## monoclinic ZrO₂ (P21/c) alloyed with Sn at 6.25% of the metal sites, film constrained in plane to the (001) net of the polar phase, biaxially strained by +2%, own lowest-energy orientation, alloy modeled by one Zr₃₀Sn₂O₆₄ SQS
LDA results
remark: not checked against measurements
energy above the polar Pca2_1 film: -65.2 meV per formula unit

## Ti:Hf₀.₅Zr₀.₅O₂ in the antipolar Pbca phase, 12.5 cation% Ti, film constrained in plane to the (111) net of the polar phase, biaxially strained by +2%, own lowest-energy orientation, alloy modeled by one Hf₁₄Zr₁₄Ti₄O₆₄ SQS
r²SCAN+rVV10 results
remark: not checked against measurements
energy above the polar Pca2_1 film: 10.6 meV per formula unit

## t-ZrO₂:In (P42/nmc) with 6.25% In on the cation sublattice and 1.56% charge-compensating V_O on the O sublattice, film constrained in plane to the (111) net of the polar phase, biaxially strained by 0%, own lowest-energy orientation, alloy modeled by one Zr₃₀In₂O₆₃ SQS
r2SCAN results
remark: the same calculation in r2SCAN+rVV10 missed its lab check
energy above the polar Pca2_1 film: 18.5 meV per formula unit

## vacancy-compensated Mg-doped Pca2₁ Hf₀.₅Zr₀.₅O₂, Mg on 6.25% of cation sites and vacancies on 3.12% of O sites, film constrained in plane to the (111) net of the polar phase, biaxially strained by +2%, own lowest-energy orientation, alloy modeled by one Hf₁₅Zr₁₅Mg₂O₆₂ SQS
LDA results
remark: not checked against measurements
energy above the polar Pca2_1 film: -1.5 meV per formula unit

## HfO₂ (polar orthorhombic, No. 29) doped with Y and Nb on 6.25% and 6.25% of the cation sites respectively, film constrained in plane to the (001) net of the polar phase, biaxially strained by 0%, own lowest-energy orientation, alloy modeled by one Hf₂₈Y₂Nb₂O₆₄ SQS
r2SCAN results
remark: not checked against measurements
energy above the polar Pca2_1 film: 0.0 meV per formula unit

## t-HfO₂:Nd (P42/nmc) with 6.25% Nd on the cation sublattice and 1.56% charge-compensating V_O on the O sublattice, film constrained in plane to the (111) net of the polar phase, biaxially strained by 0%, own lowest-energy orientation, alloy modeled by one Hf₃₀Nd₂O₆₃ SQS
r²SCAN+rVV10 results
remark: this method missed its lab check; the tetragonal cell is distorted, and is tetragonal only on average
energy above the polar Pca2_1 film: 31.2 meV per formula unit

## antipolar Pbca-ZrO₂ with 6.25% of the host cations replaced by lanthanum and 1.56% of the oxygen sites left vacant to compensate, film constrained in plane to the (111) net of the polar phase, biaxially strained by -3%, own lowest-energy orientation, alloy modeled by one Zr₃₀La₂O₆₃ SQS
HSE06 on r²SCAN+rVV10 geometries results
remark: not checked against measurements
energy above the polar Pca2_1 film: 10.8 meV per formula unit

## antipolar orthorhombic (Pbca) ZrO2 with Zn on 3.12% of the cation sites and compensating vacancies on 1.56% of the O sites, clamped to the polar phase's (001) plane at +2% biaxial strain, in its own lowest orientation, one quasi-random Zr31ZnO63 cell
r²SCAN+rVV10 results
remark: not checked against measurements
energy above the polar Pca2_1 film: -17.2 meV per formula unit

## tetragonal P42/nmc ZrO₂ with Ce substituting 12.5% of the cations, film constrained in plane to the (001) net of the polar phase, biaxially strained by -2%, own lowest-energy orientation, alloy modeled by one Zr₂₈Ce₄O₆₄ SQS
LDA results
remark: the same calculation in r2SCAN+rVV10 missed its lab check
energy above the polar Pca2_1 film: -34.0 meV per formula unit

## polar orthorhombic (Pca21) ZrO2 with Be on 3.12% of the cation sites and compensating vacancies on 1.56% of the O sites, clamped to the polar phase's (111) plane at 0% biaxial strain, in its own lowest orientation, one quasi-random Zr31BeO63 cell
r2SCAN results
remark: not checked against measurements
energy above the polar Pca2_1 film: 0.0 meV per formula unit

## Ti:ZrO₂ in the antipolar Pbca phase, 12.5 cation% Ti, film constrained in plane to the (001) net of the polar phase, biaxially strained by -2%, own lowest-energy orientation, alloy modeled by one Zr₂₈Ti₄O₆₄ SQS
HSE06 on r²SCAN+rVV10 geometries results
remark: not checked against measurements
energy above the polar Pca2_1 film: -14.6 meV per formula unit

## vacancy-compensated Ga-doped Pca2₁ Hf₀.₅Zr₀.₅O₂, Ga on 12.5% of cation sites and vacancies on 3.12% of O sites, film constrained in plane to the (001) net of the polar phase, biaxially strained by -2%, own lowest-energy orientation, alloy modeled by one Hf₁₄Zr₁₄Ga₄O₆₂ SQS
r2SCAN results
remark: not checked against measurements
energy above the polar Pca2_1 film: -19.0 meV per formula unit

## polar orthorhombic (Pca21) Hf0.5Zr0.5O2 with Er on 6.25% of the cation sites and compensating vacancies on 1.56% of the O sites, clamped to the polar phase's (001) plane at +2% biaxial strain, in its own lowest orientation, one quasi-random Hf15Zr15Er2O63 cell
r2SCAN results
remark: not checked against measurements
energy above the polar Pca2_1 film: -14.5 meV per formula unit

## polar orthorhombic (Pca21) HfO2 with Sc on 6.25% of the cation sites and compensating vacancies on 1.56% of the O sites, clamped to the polar phase's (001) plane at +1% biaxial strain, in its own lowest orientation, one quasi-random Hf30Sc2O63 cell
r2SCAN results
remark: not checked against measurements
energy above the polar Pca2_1 film: -5.8 meV per formula unit

## HfO₂ with the monoclinic P21/c structure, In acceptors on 6.25% of the cation sublattice, O-site vacancies (1.56%) providing charge compensation, film constrained in plane to the (111) net of the polar phase, biaxially strained by -2%, own lowest-energy orientation, alloy modeled by one Hf₃₀In₂O₆₃ SQS
r²SCAN+rVV10 results
remark: not checked against measurements; the monoclinic phase is strongly distorted
energy above the polar Pca2_1 film: 9.6 meV per formula unit

## vacancy-compensated Y-doped Pca2₁ HfO₂, Y on 12.5% of cation sites and vacancies on 3.12% of O sites, film constrained in plane to the (111) net of the polar phase, biaxially strained by -2%, own lowest-energy orientation, alloy modeled by one Hf₂₈Y₄O₆₂ SQS
LDA results
remark: not checked against measurements
energy above the polar Pca2_1 film: -0.4 meV per formula unit